When the band of the antisymmetric N-C stretch of CH3 bonded to N (mixed with the rock of CH3 bonded to N; bend of OH bonded to Si; the lower in wavenumber of 2 such; one mode per cell) at the reacting site before the step O-Hf(C5H5)(NMe2)2* → O-HfH(C5H5)(NMe2)* + MeN=CH2 (earlier: HfCp(NMe2)3 binds at O-H and loses NMe2 as HNMe2) on α-cristobalite SiO2(101) with 4.9 single silanols per nm² (1.6 nm² cell) is calculated with r2SCAN+rVV10 (remark: such values missed their lab check in r2SCAN+rVV10), the vibrational frequency in the harmonic approximation is 1131 cm⁻¹. When wurtzite-structure AlN containing 25 at.% zinc and 25 at.% tin relative to total cations (σ = 0, single SQS configuration, Al<sub>24</sub>Zn<sub>12</sub>Sn<sub>12</sub>N<sub>48</sub>) is calculated with r2SCAN+rVV10, the density is 5.159 g/cm³, the effective polar phonon frequency perpendicular to c is 537 cm⁻¹ and the effective polar phonon frequency parallel to c is 504 cm⁻¹. We ran r2SCAN on a Ga atom (bonded to 4 O; 3.91 Å from the defect) at an O vacancy (charge +2; the missing O was bonded to 2 Ga and 1 Zn; nearest metals Ga at 2.3 Å, Zn at 2.6 Å, Ga at 3.0 Å, Ga at 3.4 Å and Zn at 3.4 Å) in amorphous InGaZnO4 (remark: not checked against measurements; a learned potential made the glass; without the cell's charged background, about 0.2 eV higher per unit of positive charge; with the core hole its sign may differ) and found that its initial-state Ga 1s binding energy relative to the average for gallium in the defect-free film is -0.41 eV and its defect-induced initial-state shift in the Ga 1s binding energy of the same atom is -0.34 eV. When the EI fragmentation FeI<sub>2</sub>(CO)<sub>2</sub> + e⁻ → [CO]⁺ + FeI<sub>2</sub>(CO) + 2e⁻ (gas phase) is calculated with ωB97M-V//ωB97X-D3(BJ) (remark: not checked against measurements; a ground state's spin is unsure), the 0 K thermochemical threshold energy is 14.75 eV. When a neutral Si atom on Ga's site in adsorbate-free GaN(10-10) at an in-plane lattice strain of −3.0% (A = 1.24 nm² per surface cell) is calculated with HSE06-D3(BJ)//r2SCAN+rVV10 (remark: r2SCAN+rVV10 missed its lab check; includes a rearrangement of the surface; the reference has a trapped carrier, so it depends on that one's depth), the segregation energy, 6th atomic layer → first (top) atomic layer (negative = favourable) is -0.23 eV, the total-energy difference E<sub>2nd</sub> layer − E<sub>6th</sub> layer is -1.34 eV, the E<sub>seg</sub> (layer 6 → layer 3), negative if favorable is -0.32 eV and the E<sub>seg</sub>(6→4), negative = favourable is -0.39 eV. When the gas-phase dissociation Zr(MeCp)2(OMe) → Zr(MeCp)(OMe) + MeCp is calculated with PBE0-D3(BJ)//ωB97X-D3(BJ) (remark: not checked against measurements), the bond dissociation energy at 0 K is 4.30 eV. When substitutional Ag on the Sn site in α-SnO [P4/nmm, No. 129] (dopant-favourable growth limit, (Δμ_Ag, Δμ_Sn) = (0, 0) eV with respect to the elements) is calculated with r2SCAN+rVV10 with HSE06 band edges (remark: an unsure finite-size correction; not converged with the cell's size; the defect may not keep this charge in a larger cell; not checked against measurements), the defect formation energy ΔH<sub>D</sub>,q (q = -2, E<sub>F</sub> = E<sub>V</sub>) is 2.76 eV. We ran PBE0-D3(BJ)//ωB97X-D3(BJ) on the reactant adduct in the vapor-phase ligand-exchange step RhCl(CO)<sub>2</sub> + Al(C<sub>2</sub>H<sub>5</sub>)<sub>3</sub> → Rh(C<sub>2</sub>H<sub>5</sub>)(CO)<sub>2</sub> + Al(C<sub>2</sub>H<sub>5</sub>)<sub>2</sub>Cl (singlet spin state) (remark: not checked against measurements) and found that its ΔH(298 K) relative to separated reactants is -141.2 kJ/mol.